DFT-PBEsol gives the (110) surface of CaHe2ZrF6 in Fm-3m (6.0 Å film) a theoretical energy band gap of 6.82 eV.
DFT-r2SCAN gives davemaoite (calcium metasilicate) in Pm-3m, cubic a theoretical energy band gap of 4.89 eV.
HISS+SOC gives a (11-20) slab of SnAuNiSb in P3m1, trigonal (slab thickness = 10.3 Å) a theoretical energy band gap of 0.00 eV.
DFT-r2SCAN predicts that a (010) slab of Al₂GaSb₃ in Cc, monoclinic (slab thickness = 13.0 Å) has a theoretical energy band gap of 0.89 eV.
HSE12s predicts that the (11-20) surface of BeZn4S3Te2 in R3m (3.9 Å film) has a theoretical energy band gap of 3.79 eV.
DFT-HSE06 predicts that the (10-11) surface of SrCu2Se2 in P-3m1 (9.5 Å film) has a theoretical energy band gap of 1.87 eV.
DFT-HSE06 gives Ti4AuInC2 in P-6m2 a theoretical energy band gap of 0.00 eV.
DFT-PBEsol predicts that the (001) surface of LaIn3Bi2 in C2/c (13.8 Å film) has a theoretical energy band gap of 0.00 eV.
AM05 gives Ni₂Hf₃Si₄ in C2/m, monoclinic a theoretical energy band gap of 0.00 eV.
DFT (LDA) predicts that Ga₂Ca₃Ge₄ in C2/m, monoclinic has a theoretical energy band gap of 0.00 eV.
DFT-PBEsol gives a (10-10) slab of GaIr₃Hf₃Ge₂ in P-62m, hexagonal (slab thickness = 16.9 Å) a theoretical energy band gap of 0.00 eV.
HISS gives the (010) surface of YScInN3 in Pmmn (11.8 Å film) a theoretical energy band gap of 2.77 eV.
HSEsol predicts that TiLiNaF₆ in P312, trigonal has a theoretical energy band gap of 6.95 eV.
DFT-PBEsol gives a (001) slab of α-neptunium (slab thickness = 3.5 Å) a theoretical energy band gap of 0.00 eV. Measurements on bulk Np (Pnma) find a band gap of 0 eV (a metal, no gap).
HSE12s predicts that CrCuAl in P4/nmm has a theoretical energy band gap of 0.00 eV.
DFT-r2SCAN gives the (11-20) surface of MgPt2Ga in P63/mmc (10.6 Å film) a theoretical energy band gap of 0.00 eV.
DFT-HSE06 predicts that NiTaSi in P-62m, hexagonal has a theoretical energy band gap of 0.00 eV.
DFT-HSE06 gives a (001) film of Pt₃RhNb (t_film ≈ 8 Å, surface ∥ parent {110}_tet) a theoretical energy band gap of 0.00 eV.
HISS predicts that SrLa2S2F4 in I4/mmm has a theoretical energy band gap of 3.13 eV.
DFT-PBEsol gives a (11-20) slab of SnAuBa in P-6m2, hexagonal (slab thickness = 4.9 Å) a theoretical energy band gap of 0.00 eV.
DFT-PBEsol predicts that a (10-10) film of InPt₂Gd (~8 Å thick, outermost Gd replaced by Y) has a theoretical energy band gap of 0.00 eV.
DFT (LDA) gives a (10-11) film of aluminum diboride (AlB₂) (thickness ≈ 10 Å) a theoretical energy band gap of 0.00 eV.
rMS-RPBEl gives ordered FeSi₀.₅Ge₀.₅ in P4/mmm, tetragonal a theoretical energy band gap of 0.00 eV.
DD-r²SCANH gives KInF3 in R-3 a theoretical energy band gap of 5.65 eV.